Computed values

Calculations on (CH₃)₃CN(ad) → CH₃C(CH₂)(CH₃)N(ad) + H(ad) on β-Mo₂N(001) (Mo/N-terminated) with rev-vdW-DF2 (remark: not checked against measurements) yield an energy change of the surface reaction, each species adsorbed on its own of -0.08 eV.
Calculations on the reaction tmeda* → CH3N(CH3)CH2CHN(CH3)CH3* + H* on Si-terminated CoSi2(111) (tmeda: tetramethylethylenediamine) with r²SCAN+rVV10//rev-vdW-DF2 (remark: not checked against measurements) yield an energy change of the surface reaction, each species adsorbed on its own of -0.22 eV.